Calculated properties

Ga2Ra2Se5 (space group Pbca) by r2SCAN+rVV10 -> density 6.02 g/cm³, energy above competing phases 6 meV/atom, cohesive energy 4.02 eV/atom
copper iron disulfide (space group Pna2_1) by r2SCAN -> calculated band gap 0.46 eV; vs expt.: CuFeS2 (chalcopyrite, I-42d): band gap 0.53 eV (298 K)
Cu2K4Te2S (space group C2/c), (111)-oriented surface by r2SCAN -> surface energy 0.20 J/m2
TaLiTe2 (space group P6_3/mmc) by HSE06 -> calculated band gap 0.89 eV
Ni40IrTe32 (space group Pm) by r2SCAN (remark: the magnetic order is undecided) -> largest atomic moment 0.55 μB, magnetisation 0.00 T, size of the spin polarisation at Fermi level 6 %, lead of parallel spins over the best other order -4 meV per magnetic atom
Ni6Tm3Si2 (space group Im-3m) by r2SCAN -> energy of formation -0.70 eV/atom
AlYSr2O5 (space group Imma) by r2SCAN -> energy of formation -3.31 eV/atom
Bi2MgO6 (space group I4/m) by r2SCAN -> energy of formation -1.30 eV/atom
Ga2Y4N (space group I4/mmm) by r2SCAN -> net moment 0.00 μB/atom
Li15Mg3N7 (space group P3m1) by HSE06 -> calculated least direct gap 0.16 eV
Ru3Al2Si (space group Cmmm) by r2SCAN -> density 8.28 g/cm³, energy above competing phases -4 meV/atom, cohesive energy 5.88 eV/atom, states at Fermi level 0.58 per eV per atom
Cu11Sc3 (space group Immm) by r2SCAN -> net moment 0.00 μB/atom
In2KCsF6 (space group Pc) by r2SCAN -> density 4.33 g/cm³, energy above competing phases 42 meV/atom, cohesive energy 3.90 eV/atom
AlFe6Si (space group Fm-3m) by r2SCAN -> bulk modulus 166 GPa
Sc2BiSe (space group R-3m), (10-14) surface by r2SCAN -> work function 3.54 eV
K2Bi(BO3)(CO3) (space group R-3m) by HSE06 -> calculated band gap 4.53 eV
TlAg2InS4 (space group I-4) by HSE06 -> calculated least direct gap 0.88 eV, calculated band gap with spin-orbit coupling 0.88 eV
LiSr2Zn2GaN4 (space group P21/m) by r2SCAN -> energy of formation -0.59 eV/atom
NaB13C2 (space group Imma) by r2SCAN -> net moment 0.00 μB/atom
cubic antiperovskite AlLa3N by PBEsol -> density 5.99 g/cm³, energy above competing phases -49 meV/atom, states at Fermi level 0.52 per eV per atom
Cu6Sn4Si6P12S (space group I-43m) by r2SCAN+rVV10 -> density 4.43 g/cm³, cohesive energy 4.11 eV/atom
In3ScLiCs (space group P4/nmm) by r2SCAN+rVV10 -> volume 34.5 Å³/atom
Mn7Ag8PoF48 (space group P1) by r2SCAN+U -> energy of formation -2.06 eV/atom
inverse spinel magnesium indate (space group P4_122) by r2SCAN -> density 6.03 g/cm³, energy above competing phases 27 meV/atom, cohesive energy 4.70 eV/atom
CrAg7O12 (space group F-43m) by r2SCAN -> density 6.60 g/cm³, cohesive energy 3.30 eV/atom, states at Fermi level 0.279 per eV per atom
Zr4N3 (space group C2/m) by r2SCAN -> shear modulus 111 GPa, Young's modulus 284 GPa
zirconium monogermanide (space group Fm-3m), dilute Ga impurity by r2SCAN -> heat of solution of Ga 0.48 eV, heat of solution of Ga at saturation 0.82 eV, change of volume by one atom of Ga -0.3 Å³, excess of the heat at saturation over that from the element 0.34 eV
Ni5Ge3 (space group R-3m) by r2SCAN -> net moment 0.00 μB/atom
Ir3B (space group P6_3/mmc), (10-12)-oriented surface by r2SCAN -> surface energy 2.31 J/m2
ThYSi2 (space group P2_1/m), (102)-oriented surface by r2SCAN -> surface energy 1.28 J/m2
InPt6Mg5 (space group P4/mmm) by PBEsol -> volume 15.7 Å³/atom
GaPd2Ca (space group Fm-3m), (111)-oriented surface by r2SCAN (remark: perhaps lowered by a distortion) -> surface energy 0.76 J/m2